{"compound": "a-InGaZnO4 (cooling rate 3 K/ps)", "system": "O atom (bonded to 4 In and 1 Zn at 2.09 to 2.37 Å), defect-free, melt-quenched sample 7", "method": "r2SCAN", "remark": "such values missed their lab check; a learned potential made the glass; the sign means little, as η is near 1", "¹⁷O quadrupole coupling constant (C_Q) [MHz]": 0.75, "EFG asymmetry parameter η": 0.91}